DFT results

Within r2SCAN+SOC, Sr₂RhGa in R3m is found to have a mean density of states in a window of roughly ±0.4 eV centred on EF of 0.713 states/eV per atom. Within LDA, L10 TaIr (110) (thickness t = 10.1 Å) is found to have a surface energy γ of 3.7 J/m². Within r2SCAN, Ir-site Ru (site 1 of 2) in Ti₂MnIr₂NiAl₂ in P4̄m2 (site fraction 1/8) is found to have a substitution energy of 0.8 eV. Within optB86b-vdW, Cu₆ZnGa in P6̄m2 is found to have a mean density of states in a window of roughly ±0.4 eV centred on EF of 0.290 states/eV per atom. AuAg₄In (010) in Cmmm (thickness t = 12.5 Å) was studied in SevenNet-0 (machine-learned potential), where its surface energy γ equals 1.1 J/m². Cr-site Fe (site 2 of 4) in Ta₃Cr₈Ga in P3m1 (site fraction 1/24) was studied in optB88-vdW (remark: doubtful: it includes the strain energy of another functional's geometry), where its substitution energy equals -0.4 eV. Within HSE06, Cs₂AgVS₄ (010) in Fddd (thickness t = 17.4 Å) is found to have a calculated energy gap of 1.9 eV. Within HSE06, RuNi₄Al₅ (100) in C2/m (thickness t = 17.8 Å) (remark: doubtful: it includes the strain energy of another functional's geometry) is found to have a surface energy γ of 2.0 J/m². Ge-site P in SiGe in Pnnm (site fraction 1/16) was studied in r2SCAN, where its cell length a equals 5.526 Å, its b lattice parameter equals 7.816 Å, its cell parameter along the c axis equals 3.906 Å, its mean dopant–neighbour distance over the 4 closest atoms equals 2.363 Å and its atomic volume change ΔΩ/Ω0 equals -1.051 %. The neutral Mg vacancy in MgYScAl in F4̄3m (32 atoms per supercell, pure elements as reference) was studied in r2SCAN-L (remark: doubtful: it includes the strain energy of another functional's geometry), where its energy of formation equals 0.9 eV. Within BEEF-vdW, Sc₄Ni₆SnGe₃ in Pm is found to have a mean atomic volume of 16 Å^3/atom. Within HSE06, Hf₈Al₂C₃N₃ in P3̄m1 is found to have a mean density of states in a window of roughly ±0.4 eV centred on EF of 0.198 states/eV per atom. Within r2SCAN+SOC, the (110) surface of La3Pt2Si4 in C2/m (7.8 Å film) is found to have a mean density of states in a window of roughly ±0.2 eV centred on EF of 0.586 states/eV per atom. Within r2SCAN, BaScSi (100) in P4/nmm (thickness t = 9.5 Å) is found to have a surface energy γ of 0.9 J/m². Within LDA, Pb₂Sn₂S₃Se (110) in P4mm (thickness t = 8.8 Å) is found to have an E_vac − E_CBM of 3.9 eV. Within WC, the (110) surface of Au4Ag5 in I4/mmm (12.2 Å film) is found to have a work function Φ of 4.8 eV. V substituting for Fe in L12 FePd3 in Pm-3m (1 in 8) was studied in r2SCAN (remark: doubtful), where its net spin magnetization integrated over the cell equals 33.28 Bohr magnetons. Within r2SCAN, CdGaSbSe in R3m is found to have an electron band mass of 0.05 m_e. BaMgAg2V2O8 in P-3 was studied in HSE06, where its enthalpy of formation equals -2.2 eV per atom. Within PBEsol, a neutral Nb-on-V antisite (site 1 of 4) in ZrNb3V8 in P3m1 (36-atom cell) is found to have a mean density of states in a window of roughly ±0.4 eV centred on EF of 1.107 states/eV per atom. Within HSE06, Ta₂NbW₅ (100) in I4/mmm (thickness t = 11.3 Å) (remark: doubtful) is found to have a mean density of states in a window of roughly ±0.2 eV centred on EF of 0.498 states/eV per atom. Within r2SCAN+SOC, Y substituting for Ca (6-fold site) in Ca3Cu2 in P4/mbm (1 in 18) is found to have a mean density of states in a window of roughly ±0.4 eV centred on EF of 0.661 states/eV per atom. Within PBEsol, Ta-site Ru (6-fold site) in tantalum(III) nitride in P6̄2m (site fraction 1/18) is found to have a substitution energy of 4.3 eV. Ru-site Pd in RuIr₃Co₃ in P6₃/m (site fraction 1/4) was studied in PBEsol, where its cell length a equals 6.930 Å, its cell parameter along the c axis equals 4.202 Å, its mean dopant–neighbour distance over the 12 closest atoms equals 2.616 Å and its atomic volume change ΔΩ/Ω0 equals 0.551 %.